beryllium monoxide [P6₃mc, no. 186], wurtzite phase, under uniaxial tensile stress in the [0001] direction by r²SCAN => shortest Be–O bond length at peak stress among bonds present in the unstrained crystal 1.63 Å, largest separation of initially neighbouring beryllium and oxygen atoms at the highest stress reached 1.87 Å